Computed values

film of zinc chloride (010) (Pna21) on cadmium chloride (0001) (R-3m) by r2SCAN+rVV10 with HSE06 band edges => VBO (film relative to the substrate) 0.353 eV, CBO (film relative to the substrate) 1.06 eV
film of SrNiF6(11-20) (R-3m) on tellurium dioxide (101) (P41212) by r2SCAN+rVV10 with HSE06 band edges => VBO (film relative to the substrate) -1.69 eV, CBO (film relative to the substrate) -1.98 eV
film of Zn3Mo2O9(001) (P21/m) on lead metaantimonate (10-11) (P-31m) by r2SCAN+rVV10 with HSE06 band edges => VBO (film relative to the substrate) -0.202 eV, CBO (film relative to the substrate) 0.988 eV
film of strontium oxide (100) (Fm-3m) on indium oxide (100) (Ia-3) by r2SCAN+rVV10 with HSE06 band edges => VBO (film relative to the substrate) 1.38 eV, CBO (film relative to the substrate) 3.55 eV
film of gallium selenide (0001) (P-6m2) on molybdenum diselenide (0001) (P63/mmc) by r2SCAN+rVV10 with HSE06 band edges => VBO (film relative to the substrate) -0.0965 eV, CBO (film relative to the substrate) 0.283 eV
film of Ba3As2O8(0001) (R-3m) on cadmium sulfide (110) (F-43m) by r2SCAN+rVV10 with HSE06 band edges => VBO (film relative to the substrate) -0.749 eV, CBO (film relative to the substrate) 3.41 eV
Fm-3m LiI(111) on P-62m CaAgAs(10-10) by r2SCAN+rVV10 with HSE06 band edges => VBO (film relative to the substrate) -3.20 eV
film of barium selenide (100) (Fm-3m) on Ba3P2O8(0001) (R-3m) by r2SCAN+rVV10 with HSE06 band edges => VBO (film relative to the substrate) 1.79 eV, CBO (film relative to the substrate) -2.60 eV
Fm-3m SrSe(100) on F-43m AlSb(110), fit 2 by r2SCAN+rVV10 with HSE06 band edges => VBO (film relative to the substrate) -0.976 eV, CBO (film relative to the substrate) 0.410 eV
Fm-3m NaBr(100) on Pna21 CdP2(100) by r2SCAN+rVV10 with HSE06 band edges => VBO (film relative to the substrate) -2.48 eV, CBO (film relative to the substrate) 0.736 eV
film of bismuth oxyiodide (001) (P4/nmm) on mercuric iodide (001) (P42/nmc) by r2SCAN+rVV10 with HSE06 band edges => VBO (film relative to the substrate) -0.569 eV, CBO (film relative to the substrate) -0.327 eV
film of calcium sulfide (100) (Fm-3m) on lead zirconate (001) (Pbam) by r2SCAN+rVV10 with HSE06 band edges => VBO (film relative to the substrate) 0.609 eV, CBO (film relative to the substrate) 0.471 eV
film of lithium bromide (100) (Fm-3m) on sodium bromide (100) (Fm-3m) by r2SCAN+rVV10 with HSE06 band edges => VBO (film relative to the substrate) 0.0911 eV, CBO (film relative to the substrate) 0.887 eV
film of lanthanum aluminate (100) (Pm-3m) on zinc germanium nitride (010) (Pna21) by r2SCAN+rVV10 with HSE06 band edges => VBO (film relative to the substrate) -1.55 eV, CBO (film relative to the substrate) 0.0495 eV
I-43d Bi4Ge3O12(110) on I-43d Bi4Si3O12(110) by r2SCAN+rVV10 with HSE06 band edges => VBO (film relative to the substrate) 0.284 eV, CBO (film relative to the substrate) 0.0313 eV
film of silver aluminum sulfide (101) (I-42d) on lanthanum niobate (22-1) (C2/c) by r2SCAN+rVV10 with HSE06 band edges => VBO (film relative to the substrate) 2.08 eV, CBO (film relative to the substrate) 0.0147 eV